DFT results

Q: What does DFT (r2SCAN) give for monoclinic MnIn2Ti2S6 (space group C2/m, monoclinic)?
A: The nearest neighbours (Ti–S) is 2.45 Å, the nearest neighbours (Mn–S) is 2.52 Å and the nearest neighbours (In–S) is 2.99 Å.

Q: What does DFT (r2SCAN) give for monoclinic ZrCoZn3 (space group P21/m, monoclinic)?
A: The largest spin moment within a sphere is 1.49 μB.

Q: What does DFT (r2SCAN) give for monoclinic La12Co5Ga (space group C2/m, monoclinic)?
A: The magnetic moment is 0.0 μB/atom.

Task: estimate the DFT (r2SCAN) result for rhombohedral BiBO3 (space group R-3c, rhombohedral).
Answer: electron density of states mass 1.8 m_e, effective density of conduction states at 300 K 6.3e+19 per cm³, distance to the next conduction band 0.63 eV, hole mass 0.78 m_e, hole density of states mass 0.78 m_e and effective density of valence states at 300 K 1.7e+19 per cm³